an adlayer of CHC on Mo(321), 1.11 nm² cell / rev-vdW-DF2 / mean energy of formation per adsorbate from CH4(g) and H2(g) at 0.9 per nm²: 1.12 eV / mean energy of formation per adsorbate from CH4(g) and H2(g) at 2.7 per nm²: 0.98 eV / mean energy of formation per adsorbate from CH4(g) and H2(g) at 3.6 per nm²: 1.02 eV / mean energy of formation per adsorbate from CH4(g) and H2(g) at 4.5 per nm²: 1.03 eV / mean energy of formation per adsorbate from CH4(g) and H2(g) at 5.4 per nm²: 1.06 eV / mean energy of formation per adsorbate from CH4(g) and H2(g) at 7.2 per nm²: 1.49 eV
layer of CN adsorbed on the silicon-terminated (10-11) face of hexagonal-phase MoSi2, slab cell with a surface area of 1.07 nm² / rev-vdW-DF2 (remark: not checked against measurements; the surface itself rearranges; at best metastable in rev-vdW-DF2; may be far too high, as forms that rebuild the surface were set aside) / ΔEf per adsorbate at θ = 13.1 nm⁻² (ref. CH4(g), NH3(g), H2(g)): 2.65 eV / ΔEf per adsorbate at θ = 15.0 nm⁻² (ref. CH4(g), NH3(g), H2(g)): 3.07 eV
adlayer of Cp on Si-terminated C54-TiSi2(111), slab cell with a surface area of 1.82 nm² / r2SCAN+rVV10//rev-vdW-DF2 (remark: not checked against measurements) / mean energy of formation per adsorbate from CH4(g) and H2(g) at 0.6 per nm²: 6.18 eV / mean energy of formation per adsorbate from CH4(g) and H2(g) at 1.1 per nm²: 6.19 eV / mean energy of formation per adsorbate from CH4(g) and H2(g) at 2.2 per nm²: 6.21 eV / mean energy of formation per adsorbate from CH4(g) and H2(g) at 3.3 per nm²: 6.39 eV / mean energy of formation per adsorbate from CH4(g) and H2(g) at 3.9 per nm²: 6.45 eV / mean energy of formation per adsorbate from CH4(g) and H2(g) at 4.4 per nm²: 6.56 eV
EtCp-covered NiSi(111) with Ni/Si termination, slab cell with a surface area of 1.54 nm² / RPBE//rev-vdW-DF2 (remark: not checked against measurements) / mean energy of formation per adsorbate from CH4(g) and H2(g) at 0.6 per nm²: 7.40 eV / mean energy of formation per adsorbate from CH4(g) and H2(g) at 1.3 per nm²: 7.46 eV / mean energy of formation per adsorbate from CH4(g) and H2(g) at 1.9 per nm²: 7.49 eV / mean energy of formation per adsorbate from CH4(g) and H2(g) at 2.6 per nm²: 7.53 eV / mean energy of formation per adsorbate from CH4(g) and H2(g) at 3.2 per nm²: 8.08 eV